Calculated properties

When the (100) surface of Gd2CuO4 in I4/mmm (5.8 Å film) is calculated with DFT (PBEsol), the density of states within about 0.2 eV of the Fermi energy is 0.206 states/eV per atom, the spin polarization near EF is 57.20 % and the maximum local spin moment is 6.773 Bohr magnetons.
When intermetallic NbIr4Al5 in P4/mmm, tetragonal is calculated with r2SCAN+SOC, the density of states within about 0.2 eV of the Fermi energy is 0.228 states/eV per atom.
We ran mTASK on intermetallic Hf4Ru5Sn in P4/mmm, tetragonal and found that its density of states within about 0.2 eV of the Fermi energy is 0.197 states/eV per atom.
We ran HSE06 hybrid DFT on a thin (001)-oriented layer of tantalum molybdenum boride (TaMoB) (film thickness ~8 Å, plane indexed on the ordered lattice, Re replacing the outermost Mo atoms) and found that its density of states within about 0.2 eV of the Fermi energy is 0.451 states/eV per atom.